First-principles data

MoFeSi (Pnma, #62) was studied in DFT-r2SCAN, where its crystal density equals 7.63 g cm⁻³, its ΔE vs. competing phases equals 31 meV/atom, its cohesive energy (E_coh) equals 5.29 eV atom⁻¹ and its D(EF) equals 0.52 per eV per atom.
Within DFT-r2SCAN, Ta2Co3Ge (P63/mmc) is found to have a crystal density of 13.07 g cm⁻³, a ΔE vs. competing phases of 77 meV/atom, a cohesive energy (E_coh) of 5.89 eV atom⁻¹ and a D(EF) of 0.89 per eV per atom.